Simulation summary

We ran r2SCAN+rVV10//rev-vdW-DF2 on RhCl(CO) adsorbed on Rh(211) precovered with 5.6 CO per nm² (1.07 nm² cell) (remark: the same calculation in rev-vdW-DF2 missed its lab check on clean surfaces; an adsorbed state may be short-lived; the slab's lower magnetic state isn't used) and found that its energy of formation from Rh(s), CH4(g), H2O(g), HCl(g) and H2(g) is 0.07 eV and its coverage-induced change in adsorption energy from the clean surface (positive if weaker) is 0.60 eV.
We ran optB88-vdW//rev-vdW-DF2 on Ir(cyclo[CCHCHCHCH])(cod) adsorbed on Ir(100) (cod: 1,5-cyclooctadiene) (remark: the same calculation in rev-vdW-DF2 missed its lab check; an adsorbate's ring lies on the surface, and has nearly left its metal) and found that its E_form (ref. Ir(s), CH4(g), H2(g)) is 9.62 eV.